A Zn atom (neighbours O at 1.86, 1.87 and 1.92 Å; nearest metal Zn at 2.75 Å; 2.21 Å from the defect) at an O vacancy (charge +2; the missing O was bonded to 4 Zn; nearest metals Zn at 2.2 Å, Zn at 2.2 Å, Zn at 2.3 Å, Zn at 2.6 Å and In at 2.9 Å) in amorphous indium zinc oxide with an atomic In:Zn ratio of 1:5 was studied in LAK on r2SCAN geometries (remark: such values missed their lab check; a learned potential made the glass), where its ⁶⁷Zn quadrupolar coupling constant C_Q equals 53.5 MHz and its quadrupolar asymmetry parameter ηQ equals 0.36. Within LAK on r2SCAN geometries, a Zn atom (bonded to 4 O at 1.93 to 2.00 Å) in amorphous indium zinc oxide with an atomic In:Zn ratio of 1:2 (non-defective cell, melt-quench realization 3) (remark: such values missed their lab check; a learned potential made the glass) is found to have a ⁶⁷Zn quadrupolar coupling constant C_Q of 17.7 MHz. A Zn atom (bonded to 4 O at 1.93 to 2.10 Å) in amorphous gallium zinc oxide with an atomic Ga:Zn ratio of 1:5 (non-defective cell, melt-quench realization 4) was studied in r2SCAN with semicore states (remark: such values missed their lab check; a learned potential made the glass), where its ⁶⁷Zn quadrupolar coupling constant C_Q equals 12.4 MHz. A Zn atom (bonded to 4 O; 2.77 Å from the defect) at interstitial H (charge +1; as a hydroxyl; nearest metals Zn at 2.2 Å, Zn at 2.4 Å, Ga at 2.4 Å, In at 2.7 Å and Zn at 2.8 Å) in amorphous 1:3:6 indium-gallium-zinc oxide was studied in HSE06 on r2SCAN geometries (remark: such values missed their lab check; a learned potential made the glass), where its ⁶⁷Zn quadrupolar coupling constant C_Q equals -15.8 MHz.